1. scandium-doped wurtzite AlN (25% of cation sites) with dopants only in alternate basal planes, fully relaxed Al36Sc12N48 supercell, single-domain: r²SCAN piezoelectric charge coefficient (d33) 10.3 pm/V, piezoelectric charge coefficient (d31) -4.0 pm/V, piezoelectric charge coefficient (d15) -3.0 pm/V, clamped-film piezoelectric coefficient d33,f along c 6.62 pm/V
2. a parallel bilayer of WS2 in AbA AbA stacking, at -4% biaxial strain, sites lettered from the bottom, anions in capitals: optB86b-vdW (remark: not checked against measurements; sensitive to the choice of valence shells) energy relative to AbA BcB stacking 56.47 meV per unit cell, distance from the top atomic plane of the lower layer to the bottom atomic plane of the upper layer 3.646 Å
3. a-In-Ga-O (cation ratio In:Ga = 1:5), Ga atom (neighbours O at 1.88, 1.90, 1.98 and 2.01 Å; H at 1.67 Å; nearest metal Ga at 2.95 Å; 1.67 Å from the defect) at an O vacancy holding one H (charge -1; as H on metal; the missing O was bonded to 1 In and 3 Ga; nearest metals Ga at 1.5 Å, Ga at 2.1 Å, Ga at 2.1 Å, In at 2.3 Å and In at 3.5 Å): HSE06 ΔSCF on r2SCAN geometries (remark: not checked against measurements; a learned potential made the glass; metals trap two of the electrons, and in HSE06 such forms are almost never as stable as charge +1; without the cell's charged background, about 0.2 eV higher per unit of positive charge) Ga 2p core-level shift (CLS) from the mean Ga binding energy in the pristine film -0.39 eV
4. capture of a free electron by vapor-phase SiCl2(NH3) with dissociation to SiCl2⁻ + NH3: PBE0-D3(BJ)//ωB97X-D3(BJ) (remark: not checked against measurements) 0 K thermochemical threshold energy -0.36 eV
5. the reaction Al(Me-amd)(C2H5)2* → Al(Me-amd)(C2H5)* + C2H5* on Al/Ni-terminated NiAl(110), Me-amd: N,N'-dimethylacetamidinate: rev-vdW-DF2 (remark: this method puts whole depositions too far uphill) reaction energy at infinite separation of the adsorbed species 0.01 eV
6. slab model of the orthorhombic Pca21 ZrO2 (001) surface (free-standing, 6 cation layers), polar direction c, 27 Å² surface cell with 1 H⁺ attached to the negative face and 1 NH2⁻ to the positive face: r2SCAN+rVV10 (remark: not checked against measurements) mean M–(μ_2-O) bond distance on the face with negative bound charge 2.01 Å, mean Bader charge on O atoms coordinated to 2 cations on the negatively poled surface -1.24 e, mean M–(μ_3-O) bond distance on the face with negative bound charge 2.18 Å, mean Bader charge on O atoms coordinated to 3 cations on the negatively poled surface -1.35 e, d_avg(OH–cation) for 2-fold coordination at the negative polar surface 2.19 Å, avg. Bader partial charge of OH (bound to 2 cations, negative polar surface) -0.68 e
7. amorphous WO3 with 4.1 OH per nm² (a model of tungsten's native oxide) versus methylated amorphous SiO2 (a model of SiOCH), with 2.8 Si-CH3 and 1.4 OH per nm², initial uptake of bis(ethylcyclopentadienyl)ruthenium after the inhibitor butylphosphonic acid (100 Pa; a layer with a one-molecule gap in each cell wherever it stays, which leaves SiOCH with none), precursor at 10 Pa: transition-state theory on r2SCAN+rVV10 (no better than guessing on published processes) (remark: this method missed its lab check on sticking probabilities; first steps on ideal surfaces, not a film's selectivity; one patch of a glass that a learned potential made; the limits are for a further step that takes 1 s or no time; the slab may have a lower form; this approach missed its lab check on selectivity; uptake on SiOCH may be too high; uptake on oxidised W is rough) lower bound on log₁₀(r_W,ox/r_SiOCH) for oxidized W at 150 °C 12.8, upper limit of log10 of the uptake rate on oxidised W over that on SiOCH at 150 °C 22.8
8. surface reaction Ta(NH3)F(ads) → Ta(NH2)(HF)(ads) on N-terminated ε-TaN(10-11): optB88-vdW//rev-vdW-DF2 (remark: the same calculation in rev-vdW-DF2 missed its lab check) ETS − EIS, with the adsorbed reactant as initial state 2.10 eV
9. Ga–P bond cleavage in Ga(OH)2(H2O)-PH2 (a cluster model of GaP) by HF in aqueous solution, 3 additional explicit waters, etchant concentration 1 mol/L, via initial coordination of the entering group to the metal: LC-ωPBE-D3(BJ)/SMD//B3LYP-D4 (remark: this method missed its lab check; in ωB97M-V/SMD it lies below a neighboring minimum, so is no barrier from that side; includes the metal's uptake of water; the metal may hold too few waters) TS3 free energy vs. free reactants (Ga-P bond rupture, 25 °C) -16.5 kJ mol⁻¹
10. H at the (11-24)[1-100] symmetric tilt grain boundary in hcp Ru, interstitial, 1.55 solute atoms per nm²: r2SCAN + Landauer transport (remark: this method missed its lab check on pure metals' clean boundaries; may not be converged) change in specific resistance relative to the clean grain boundary -0.024 fΩ m², ASR (area-specific resistance) 0.719 fΩ m², electron reflection coefficient R (mean) 55.9 %, conductance per area from the Landauer formula 0.7775 ×10¹⁵ S/m²
11. pristine W(110), bis(ethylbenzene)molybdenum adsorbed on a full inhibitor layer of acetylacetone (enol) (bound by Hacac → C5H7O2* + ½ H2; 2.7 per nm²), surface cell area 1.48 nm²: transition-state theory on rev-vdW-DF2//r2SCAN+rVV10 (remark: not checked against measurements; with estimated vibrations) log10 of the molecular desorption rate constant in s⁻¹ at 150 °C 12.0
12. Ir (space group Fm-3m), S migration by the interstitial mechanism: PBEsol + harmonic transition-state theory on rescaled r2SCAN geometries and vibrations (remark: not checked against measurements; the small cell strains the interstitial, raising its energy; the small cell strains the saddle, raising its energy; most of the impurity would be trapped at vacancies, so a measured diffusivity would be lower) base-10 logarithm of the diffusivity D (m²/s) at 100 °C -33.0, base-10 logarithm of the diffusivity D (m²/s) at 400 °C -21.1, base-10 logarithm of the diffusivity D (m²/s) at 800 °C -15.5, diffusion Ea (local Arrhenius slope, 400 °C) 1.99 eV, log10 D0 (D0 in m²/s, T = 400 °C) -6.2
13. Cl substituting for Al at the Σ5 (310)[001] symmetric tilt grain boundary in L12 Al3Sc, 0.95 solute atoms per nm²: r²SCAN minimum Cl-Al distance 2.24 Å, minimum Cl-Sc distance 2.58 Å, grain boundary expansion relative to the clean boundary, measured along the boundary normal 0.06 Å
14. a-In-Zn-O (cation ratio In:Zn = 2:1), O atom (neighbours Zn at 1.94 Å (which has 4 O), In at 2.14 Å (6 O), In at 2.23 Å (6 O), In at 2.38 Å (4 O); 2.79 Å from the defect) at an O vacancy (charge +1; the missing O was bonded to 3 In; nearest metals In at 1.8 Å, In at 2.3 Å, In at 3.4 Å, In at 3.6 Å and In at 3.7 Å): r²SCAN (remark: a learned potential made the glass; it may ionize in a larger cell; this form is never the stable one in HSE06) Ns↑ − Ns↓ in the atom's PAW sphere 0.007 electrons, α minus β p-electron population in the atom's PAW sphere 0.045 electrons
15. gas-phase reaction GeBr4 + NH3 → GeBr3(NH2) + HBr: ωB97M(2)//PBE0-D3(BJ) (remark: not checked against measurements; the barrier from the reactants' complex may be much higher) one-step barrier height in enthalpy at 298 K with respect to the free reactants 67.4 kJ mol⁻¹
16. an extra Ba atom in amorphous InGaZnO4, charge +2, Fermi level at mid-gap, mean over cells' lowest sites: r²SCAN (remark: not checked against measurements; a learned potential made the glass) formation energy with μ_Ba = E(bulk Ba) -5.61 eV, incorporation energy relative to an isolated Ba atom -7.63 eV